According to HSE, PbSnTe₂ (space group P1̄, triclinic) (P1̄-type ordering) (remark: doubtful: it includes the strain energy of another functional's geometry) has a formation enthalpy of -0.3 eV atom⁻¹.
At the LDA level, Cu₂Se₂SiTe₂Zn (space group C2, monoclinic) shows a formation enthalpy of -0.1 eV atom⁻¹.
At the r²SCAN level, CuPbS₃Y (space group P2₁/m, monoclinic) shows a formation enthalpy of -1.3 eV atom⁻¹.
At the r²SCAN level, MnTiZr₆ (space group P6̄m2, hexagonal) shows a formation enthalpy of 0.0 eV atom⁻¹.